When missing oxygen atom in amorphous In-Ga oxide with an In-to-Ga atomic ratio of 1:2 (realization no. 6 of the 180-atom cell) is calculated with DD-PBE0 (remark: a learned potential made the glass; not checked against measurements; corrected for the glass's own relaxation), the macroscopic migration barrier, highest saddle on the easiest long-range path minus deepest-site energy, q = +2 is 1.67 eV. We ran r²SCAN on P on O's site in wurtzite BeO (space group P63mc) (charge -1) and found that its P off-site displacement Δr is 0.00 angstrom. When the reaction HI* → H* + I* on N-terminated ε-TaN(10-11) is calculated with rev-vdW-DF2 (remark: this method missed its lab check), the ETS − EIS, with the adsorbed reactant as initial state is 0.18 eV and the energy of the activated complex relative to the reactant in the gas phase is -0.94 eV. We ran r²SCAN on an N dangling bond (backed by three Ga) near the interface of Si₃N₄ on GaN(11̄00) (1.0 Å into the GaN from interface 2, total charge 0, reaction: N• + H2 → N-H + H) (remark: one path at one site in one model; a doubtful saddle; no saddle lies above both ends; more than one step, with one saddle converged; not checked against measurements) and found that its ETS − EFS is 1.00 eV. We ran rev-vdW-DF2 on Zn in place of one Mo atom 4.6 Å below the Mo(100) surface (remark: this method missed its lab check on pure metals) and found that its E_sub (Zn replacing Mo, solid Zn and Mo as references) is 0.87 eV. When LuAgSi (space group P6̄2m) (r2SCAN-relaxed structure) is calculated with PBEsol + Boltzmann transport with a constant mean free path (remark: not checked against measurements), the transverse orbital magnetoresistance Δρ/ρ at Bλ = 100 T nm (averaged over three axes) is 2.0 %, the transverse orbital magnetoresistance Δρ/ρ at Bλ = 1000 T nm (averaged over three axes) is 78 %, the three-axis-averaged longitudinal orbital magnetoresistance at Bλ = 100 T·nm is 0.56 % and the three-axis-averaged longitudinal orbital magnetoresistance at Bλ = 1000 T·nm is 13 %. When polar orthorhombic (Pca21) HfO₂ with Gd on 3.12% of the cation sites and Nb on 3.12% of the cation sites (no applied stress, random alloy modelled by one Hf₃₀GdNbO₆₄ SQS, single-domain, axis convention: 1 the longest axis, 3 parallel to P on the fluorite-referenced branch) is calculated with LDA (remark: not checked against measurements), the piezoelectric charge coefficient (d33) is -2.7 pm/V, the piezoelectric charge coefficient (d31) is -1.7 pm/V, the piezoelectric charge coefficient (d32) is -1.8 pm/V, the piezoelectric charge coefficient (d15) is -1.7 pm/V, the piezoelectric charge coefficient (d24) is 7.9 pm/V and the d33,f of a substrate-clamped film along the c axis is -3.85 pm/V. We ran r²SCAN-D4//ωB97X-D3(BJ) on the gas-phase reaction WCl5 + cyclo[OSiH2OSiH2OSiH2] → W(OSiH2OSiH2OSiH2Cl)Cl4 (second reactant: a molecular model of a siloxane ring of three Si; surface modeled: silica) (remark: not checked against measurements; strong spin-orbit coupling is left out) and found that its enthalpic barrier at 298 K from infinitely separated reactants along the doublet reaction path is 38.7 kJ mol⁻¹. We ran ωB97X-D3(BJ) on the gas-phase reaction Si(OCH3)3(CH2CH2CH3) + Si(NH2)4 → Si(NH2)3(NHSi(OCH3)2(CH2CH2CH3)) + CH3OH (second reactant: a molecular model of an amino group; surface modeled: silicon nitride) and found that its reacting Si-O bond length in reactant 1 is 1.64 angstrom, its Mayer bond order of the reacting Si-O bond in the first reactant is 1.21, its Hirshfeld stockholder charge of the first reactant's silicon atom is 0.51 e, its bond distance d(H–N) (reactant 2, reacting bond) is 1.01 angstrom and its BO_Mayer(H–N) of the reacting bond in reactant 2 is 0.95. We ran r²SCAN-D4/SMD//B3LYP-D4 on aqueous-phase Si–O bond rupture by HF₂⁻ in a strained SiO₂ model (SiF₂-O unit of the SiF₂O(SiH₂O)₂ ring) (1 M etchant, 3 more waters treated explicitly, associative channel) (remark: this method missed its lab check) and found that its relative free energy ΔG of the adduct INT3 at 25 °C with the separated reactants as reference is 0.1 kJ mol⁻¹, its relative Gibbs free energy of transition state 4 at 25 °C (Si–O bond cleavage and H transfer, separated reactants = 0) is 5.5 kJ mol⁻¹ and its ΔG of the product complex vs. separated reactants (25 °C) is -40.9 kJ mol⁻¹. When the reaction cyclo[CCCH2CH2CCHCH2CH]* + O* → cyclo[CCCH2CH2CCCH2CH]* + OH* on Ir(111) is calculated with optB88-vdW//rev-vdW-DF2 (remark: not checked against measurements), the ΔE_rxn (species adsorbed separately) is 0.23 eV. When HfO₂ in the polar orthorhombic Pca2_1 structure with Al replacing 6.25% and Ce replacing 3.12% of the cations, charge-balanced by vacancies on 1.56% of the O sites (no applied stress, random alloy modelled by one Hf₂₉Al₂CeO₆₃ SQS, single-domain, axis convention: 1 the longest axis, 3 parallel to P on the fluorite-referenced branch) is calculated with r²SCAN+rVV10 (remark: not checked against measurements), the piezoelectric charge coefficient (d33) is -2.8 pm/V, the piezoelectric charge coefficient (d31) is -2.5 pm/V, the piezoelectric charge coefficient (d32) is -1.9 pm/V, the piezoelectric charge coefficient (d15) is -2.4 pm/V, the piezoelectric charge coefficient (d24) is 7.8 pm/V and the d33,f of a substrate-clamped film along the c axis is -4.08 pm/V. When a single Ru adatom on W(110) is calculated with transition-state theory on RPBE with r²SCAN+rVV10's prefactor (remark: the same calculation in r2SCAN+rVV10 missed its lab check on barriers), the adatom hop rate per path along the easy diffusion direction at 25 °C is 0.031 s⁻¹, the adatom hop rate per path along the easy diffusion direction at 100 °C is 18 s⁻¹, the adatom hop rate per path along the easy diffusion direction at 250 °C is 26000 s⁻¹ and the adatom hop rate per path along the easy diffusion direction at 400 °C is 1.4e+06 s⁻¹. When Ga2O3 (space group C2/m) (β-gallia-type structure, axes b < c < a, β = 104°, in shear on (100) along [011], other stresses relaxed) is calculated with PBEsol (remark: not checked against measurements), the γ_eng at τ_peak is 22.8 %. When Rh₃Te₂ (space group Cmcm) (crystal structure from r2SCAN, cell edges a, c, b in order of increasing length) is calculated with LAK + Boltzmann transport with a constant mean free path (remark: the same calculation in r2SCAN missed its lab check; the mean Hall coefficient's sign depends on the scattering that is assumed; so anisotropic that a polycrystal's value can lie far from the mean), the weak-field ordinary Hall coefficient at 295 K with the magnetic field along the a axis is -4.35 ×10⁻¹⁰ m³/C, the ordinary RH at 295 K (H ∥ b, low-field limit, negative if electron-like) is 1.05 ×10⁻¹⁰ m³/C, the 295 K low-field ordinary Hall coefficient (B along c, electrons negative, holes positive) is 1.23 ×10⁻¹⁰ m³/C and the ordinary Hall coefficient R0 in the weak-field limit at 295 K, averaged over directions (negative for electron-like carriers) is -0.692 ×10⁻¹⁰ m³/C. When monoclinic (P21/c) HfO2 with Gd on 12.5% of the cation sites and compensating vacancies on 3.12% of the O sites (stress-free, one quasi-random Hf28Gd4O62 cell) is calculated with r²SCAN+rVV10, the effective coordination number of Gd is 6.6, the mean bond length around Gd is 2.306 angstrom, the effective coordination number of Hf is 6.5, the mean bond length around Hf is 2.121 angstrom, the effective coordination number of O is 3.3 and the mean bond length around O is 2.135 angstrom. When the step in which adsorbed CoCl₂ and adsorbed B react to give adsorbed CoCl and adsorbed BCl on Co(0001) is calculated with harmonic transition-state theory on rev-vdW-DF2 (remark: this method missed its lab check on barriers; the saddle is only one stage's, and another may be higher; a lower path, on which other bonds change too, may exist; DFT didn't follow the whole path), the lg(kf/s⁻¹) at 200 °C, site-normalised, unit coverages is 8.2, the lg(kf/s⁻¹) at 300 °C, site-normalised, unit coverages is 8.9, the lg(kf/s⁻¹) at 400 °C, site-normalised, unit coverages is 9.4 and the base-10 logarithm of the per-site reverse rate constant in s⁻¹ at 300 °C and unit coverages is 6.6. We ran r²SCAN on an In atom (neighbours O at 2.11, 2.11, 2.14, 2.17 and 2.20 Å; nearest metal Ga at 3.07 Å; 4.45 Å from the defect) at an O vacancy (charge +1; the missing O was bonded to 1 In, 1 Ga and 1 Zn; nearest metals Zn at 1.9 Å, Ga at 2.0 Å, In at 2.6 Å, Ga at 2.6 Å and In at 2.9 Å) in amorphous InGaZnO4 (remark: not checked against measurements; a learned potential made the glass; it may ionize in a larger cell; this method's Ga and In couplings were 30 to 70% too small in two measured radicals; the isotropic part lacks core polarization; this form is never the stable one in HSE06) and found that its isotropic hyperfine constant A_iso of ¹¹⁵In is 117 MHz, its principal ¹¹⁵In hyperfine coupling constant of least magnitude is 115 MHz, its ¹¹⁵In hyperfine interaction along the principal axis of second-strongest coupling is 115 MHz and its ¹¹⁵In hyperfine coupling tensor principal component (largest in magnitude) is 122 MHz. We ran LAK on the La_Si substitution in the TiN(001)/amorphous SiO₂/TiN(001) sandwich containing 1.7 extra O per nm² (2.9 Å from the outermost electrode layer at interface 1, site with 1 N + 3 O nearest neighbours, areal density 8.6×10¹³ cm⁻²) (remark: one site in one model; the defect moves or rebonds away from this site; not checked against measurements) and found that its formation energy at the electrode's Fermi level (against double hcp La and Si) is -2.54 eV. We ran RPBE//rev-vdW-DF2 on CH₃CH(CH₂)CH₃ overlayer on NiAl(110) with both Al and Ni exposed (0.94 nm² surface supercell) (remark: not checked against measurements; the surface itself rearranges; a forced packing, past saturation) and found that its average formation energy per adsorbed species at 6.4 per square nanometre, relative to CH₄ and H₂ in the gas phase is 5.33 eV. We ran HSE06 on r²SCAN geometries on an O atom (bonded to 1 In, 1 Ga and 1 Zn; 3.10 Å from the defect) at an O vacancy (charge +2; the missing O was bonded to 1 Ga and 2 Zn; nearest metals Zn at 1.9 Å, Zn at 2.1 Å, Ga at 2.6 Å, Ga at 3.1 Å and Zn at 3.2 Å) in amorphous In-Ga-Zn oxide (In:Ga:Zn = 1:1:2) (remark: such values missed their lab check; a learned potential made the glass) and found that its ¹⁷O quadrupolar coupling constant C_Q is 4.68 MHz. We ran LDA on wurtzite-structure GaN with 16.7% of its cation sites occupied by B (zero stress, one Ga₄₀B₈N₄₈ special quasirandom structure (SQS), single-domain) (remark: the same calculation in r2SCAN+rVV10 missed its lab check) and found that its piezoelectric charge coefficient (d31) is 0.3 pm/V and its piezoelectric charge coefficient (d15) is -2.4 pm/V. When the gas-phase reaction TiF4(thf) → TiF4 + THF (thf: tetrahydrofuran) is calculated with a collision-limit estimate on ωB97M-V//PBE0-D3(BJ) (remark: not checked against measurements), the log10 of the upper limit to the high-pressure-limit rate constant (s⁻¹) at 200 °C is 10.3, the log10 of the upper limit to the high-pressure-limit rate constant (s⁻¹) at 300 °C is 11.7 and the log10 of the upper limit to the high-pressure-limit rate constant (s⁻¹) at 400 °C is 12.6. We ran r²SCAN on an O atom (bonded to 1 In and 3 Zn; 3.26 Å from the defect) at an O vacancy holding one H (charge +1; as H on metal; the missing O was bonded to 2 In and 2 Zn; nearest metals Zn at 1.8 Å, Zn at 2.3 Å, In at 2.5 Å, In at 2.6 Å and Zn at 2.8 Å) in amorphous oxide of In and Zn in the atomic ratio 1:3 (remark: not checked against measurements; a learned potential made the glass; without the cell's charged background, about 0.2 eV higher per unit of positive charge; with the core hole its sign may differ) and found that its initial-state contribution to the O 1s binding energy shift from the average over O atoms in the defect-free film is -0.38 eV and its initial-state O 1s core-level shift (CLS) from the same atom's binding energy in the pristine structure is 0.14 eV.